Computed values

CaCuRuSi2 [I-4m2] | r2SCAN-L | mean atomic volume: 16.4 Å^3/atom
Al3WHf2 [R-3m] | r2SCAN+SOC | mean atomic volume: 17.4 Å^3/atom
GeSc2Te4 [R3m] | rVV10 | mean atomic volume: 30.5 Å^3/atom
ZnCuPt2 [Fm-3m] | HSE | mean atomic volume: 13.8 Å^3/atom
ordered Ta0.5Nb0.5Mo4 [Cmmm] | r2SCAN+SOC | mean atomic volume: 16.1 Å^3/atom
GeSi2 [Imma], -0.5% uniaxial strain along [010] | PET-OMat-S (machine-learned potential) | mean atomic volume: 21.3 Å^3/atom
W2CrSe4Te2 [P3m1] | vdW-DF3-opt2 (remark: not the ground state; doubtful) | mean atomic volume: 22.2 Å^3/atom
Mg4Na2Cs2As3P [I4mm] | r²SCAN | mean atomic volume: 28.7 Å^3/atom